First-principles data

aluminum (space group Fm-3m), cleavage along a (111) plane doped with Zr at Al sites, 3.63 Zr per nm² or 1 per 4 primitive cells of the plane, neutral cell, cut between atomic planes 2.30 Å apart by r2SCAN+rVV10 on r2SCAN geometries (remark: the same calculation in r2SCAN missed its lab check) → change in relaxed cleavage energy per zirconium atom (energy of segregation from the crystal to the cleaved surface, negative means embrittlement) 0.22 eV, relative shift of the relaxed separation work from the pure-crystal value 5.9 %